DFT results

[r²SCAN] InAg5Ca12 (100) (space group Immm): surface energy per unit area = 0.6 J/m^2
[r²SCAN] Ta16TlLi15O48 (10-1) (space group P-1): surface energy per unit area = 0.7 J/m^2